Computed values

[DFT-PBE] ordered Mg₀.₅Zn₀.₅SnO₃ (R3, no. 146), +3% equibiaxial strain in (112̄0): conduction-band effective mass = 0.22 m_0
[DFT-PBEsol] InSc₂Al₃N₆ (Amm2, no. 38): conduction-band effective mass = 0.44 m_0
[DFT-PBE] Zr2SnTiO8 (I-42m) (remark: doubtful): conduction-band effective mass = 0.74 m_0
[DFT-PBE] YAlO₃ (R32, no. 155), -1% uniaxial deformation along [0001]: conduction-band effective mass = 0.51 m_0
[WC] Pb8S6SeTe (R-3m), -1.5% uniaxial strain along [0001] (remark: doubtful: the gap is so narrow that the bands may be inverted): conduction-band effective mass = 0.13 m_0
[PBE+U] Ba₂PbHfO₆ (P4/mmm, no. 123) (remark: doubtful): conduction-band effective mass = 0.23 m_0
[DFT-PBEsol] YInAlN₃ (Imm2, no. 44): conduction-band effective mass = 0.17 m_0
[PBE+D3(BJ)] Li₂CuClBr₂ (P3m1, no. 156): conduction-band effective mass = 0.36 m_0